DFT results

An O atom (bonded to 2 Ga and 2 Zn; 3.01 Å from the defect) at an O vacancy (charge 0; the missing O was bonded to 1 In and 2 Ga; nearest metals Ga at 1.5 Å, Ga at 1.7 Å, In at 2.4 Å, In at 3.2 Å and Ga at 3.6 Å) in melt-quenched amorphous InGaZnO4 (quench rate 3 K/ps) was studied in LAK on r²SCAN geometries (remark: such values missed their lab check; a learned potential made the glass), where its ¹⁷O C_Q equals -2.46 MHz.